DFT results

r²SCAN predicts that an In atom (bonded to 5 O; to 4 O without the defect; 3.33 Å from the defect) at interstitial H (charge -1; as H on metal; nearest metals Zn at 1.7 Å, In at 1.9 Å, In at 3.0 Å, In at 3.3 Å and Ga at 3.4 Å) in amorphous In-Ga-Zn oxide (In:Ga:Zn = 3:1:1) (remark: not checked against measurements; a learned potential made the glass; usually not the lowest form at this charge; without the cell's charged background, about 0.2 eV higher per unit of positive charge; with the core hole its sign may differ) has an In 1s binding energy shift in the initial-state approximation, relative to the In mean in the pristine film of 0.06 eV and an In 1s binding energy shift without final-state effects, relative to the same atom in the absence of the defect of -0.38 eV. r²SCAN gives an In atom (bonded to 4 O; 3.69 Å from the defect) at an O vacancy holding one H (charge +1; as H on metal; the missing O was bonded to 1 In and 2 Zn; nearest metals Zn at 1.5 Å, Zn at 1.6 Å, In at 2.5 Å, Ga at 2.9 Å and Zn at 3.4 Å) in reduced-density amorphous InGaZnO4 (ρ = 5.53 g cm⁻³) (remark: not checked against measurements; a learned potential made the glass; without the cell's charged background, about 0.2 eV higher per unit of positive charge; with the core hole its sign may differ) an In 1s binding energy shift in the initial-state approximation, relative to the In mean in the pristine film of 0.30 eV and an In 1s binding energy shift without final-state effects, relative to the same atom in the absence of the defect of 0.10 eV. r²SCAN gives an In atom (bonded to 6 O; 3.90 Å from the defect) at an O vacancy holding one H (charge -1; as H on metal; the missing O was bonded to 3 In and 1 Ga; nearest metals In at 1.8 Å, In at 2.4 Å, Ga at 2.6 Å, In at 3.5 Å and In at 3.6 Å) in amorphous InGaZnO_x (In/Ga/Zn molar ratio 2/1/1) (remark: not checked against measurements; a learned potential made the glass; it may ionize in a larger cell; metals trap two of the electrons, and in HSE06 such forms are almost never as stable as charge +1; includes a lasting rearrangement of the glass; without the cell's charged background, about 0.2 eV higher per unit of positive charge; with the core hole its sign may differ) an In 1s binding energy shift in the initial-state approximation, relative to the In mean in the pristine film of 0.06 eV and an In 1s binding energy shift without final-state effects, relative to the same atom in the absence of the defect of -0.07 eV. r²SCAN gives an In atom (bonded to 6 O; 3.65 Å from the defect) at interstitial H (charge +1; as a hydroxyl; nearest metals Zn at 2.4 Å, In at 2.7 Å, Ga at 2.8 Å, In at 2.8 Å and Zn at 3.0 Å) in amorphous InGaZnO_x (In/Ga/Zn molar ratio 5/1/3) (remark: not checked against measurements; a learned potential made the glass; without the cell's charged background, about 0.2 eV higher per unit of positive charge; with the core hole its sign may differ) an In 1s binding energy shift in the initial-state approximation, relative to the In mean in the pristine film of -0.35 eV and an In 1s binding energy shift without final-state effects, relative to the same atom in the absence of the defect of 0.20 eV. r²SCAN predicts that an In atom (bonded to 6 O; 3.79 Å from the defect) at an O vacancy (charge 0; the missing O was bonded to 4 In; nearest metals In at 1.6 Å, In at 1.8 Å, In at 2.4 Å, In at 2.5 Å and In at 3.7 Å) in amorphous In2O3 (remark: not checked against measurements; a learned potential made the glass; with the core hole its sign may differ) has an In 1s binding energy shift in the initial-state approximation, relative to the In mean in the pristine film of 0.05 eV and an In 1s binding energy shift without final-state effects, relative to the same atom in the absence of the defect of 0.06 eV. r²SCAN predicts that an In atom (bonded to 6 O; 3.59 Å from the defect) at an O vacancy holding two H (charge 0; as two H on metals; the missing O was bonded to 1 In, 1 Ga and 1 Zn; nearest metals Zn at 1.9 Å, Ga at 1.9 Å, In at 2.3 Å, Zn at 3.4 Å and Zn at 3.5 Å) in amorphous In-Ga-Zn oxide (In:Ga:Zn = 5:1:6) (remark: not checked against measurements; a learned potential made the glass; with the core hole its sign may differ) has an In 1s binding energy shift in the initial-state approximation, relative to the In mean in the pristine film of 0.21 eV and an In 1s binding energy shift without final-state effects, relative to the same atom in the absence of the defect of 0.06 eV. r²SCAN gives an In atom (bonded to 5 O; 3.75 Å from the defect) at an O vacancy (charge 0; the missing O was bonded to 3 In and 1 Ga; nearest metals In at 1.4 Å, Ga at 2.1 Å, In at 2.3 Å, In at 2.6 Å and Zn at 3.3 Å) in amorphous InGaZnO_x (In/Ga/Zn molar ratio 3/2/1) (remark: not checked against measurements; a learned potential made the glass; it may ionize in a larger cell; with the core hole its sign may differ) an In 1s binding energy shift in the initial-state approximation, relative to the In mean in the pristine film of -0.01 eV and an In 1s binding energy shift without final-state effects, relative to the same atom in the absence of the defect of -0.29 eV. r²SCAN predicts that an In atom (bonded to 5 O; 3.06 Å from the defect) at interstitial H (charge +1; as a hydroxyl; nearest metals Ga at 2.4 Å, In at 2.6 Å, In at 2.9 Å, In at 3.1 Å and In at 3.3 Å) in amorphous InGaZnO_x (In/Ga/Zn molar ratio 10/1/1) (remark: not checked against measurements; a learned potential made the glass; includes a lasting rearrangement of the glass; without the cell's charged background, about 0.2 eV higher per unit of positive charge; with the core hole its sign may differ) has an In 1s binding energy shift in the initial-state approximation, relative to the In mean in the pristine film of 0.02 eV and an In 1s binding energy shift without final-state effects, relative to the same atom in the absence of the defect of -0.02 eV. r²SCAN gives an In atom (with a share of the trapped electrons; neighbours O at 2.16, 2.18, 2.35, 2.46 and 2.47 Å; nearest metal In at 2.81 Å; 4.37 Å from the defect) at interstitial H (charge -1; as a hydroxyl; nearest metals Ga at 2.3 Å, In at 2.4 Å, Zn at 2.7 Å, In at 2.7 Å and Zn at 2.8 Å) in amorphous InGaZnO_x (In/Ga/Zn molar ratio 2/1/2) (remark: not checked against measurements; a learned potential made the glass; it may ionize in a larger cell; metals trap two of the electrons, and in HSE06 such forms are almost never as stable as charge +1; without the cell's charged background, about 0.2 eV higher per unit of positive charge; with the core hole its sign may differ) an In 1s binding energy shift in the initial-state approximation, relative to the In mean in the pristine film of 0.19 eV and an In 1s binding energy shift without final-state effects, relative to the same atom in the absence of the defect of -0.30 eV. r²SCAN predicts that an In atom (bonded to 5 O; 3.67 Å from the defect) at an O vacancy holding two H (charge 0; as two H on metals; the missing O was bonded to 2 Ga and 1 Zn; nearest metals Ga at 1.7 Å, Zn at 2.0 Å, Ga at 2.0 Å, Ga at 3.1 Å and In at 3.4 Å) in amorphous In-Ga-Zn oxide (In:Ga:Zn = 1:3:2) (remark: not checked against measurements; a learned potential made the glass; with the core hole its sign may differ) has an In 1s binding energy shift in the initial-state approximation, relative to the In mean in the pristine film of -0.04 eV and an In 1s binding energy shift without final-state effects, relative to the same atom in the absence of the defect of -0.13 eV.